| compound | system | method | remark | reaction energy from the separated reactants to the adsorbed products [eV] |
|---|---|---|---|---|
| OH-terminated amorphous HfO2 (6.7 OH nm⁻²) | reaction O-H* + HfI4 → O-HfI3* + HI at a full inhibitor layer of bis(dimethylamino)dimethylsilane (bound by SiMe2(NMe2)2 + H* → SiC4H12N* + C2H7N; 1.7 per nm²), slab cell with a surface area of 1.19 nm² | HSE06-D3(BJ)//r²SCAN+rVV10 | not checked against measurements; one patch of a glass that a learned potential made; other bonds change too | -3.27 |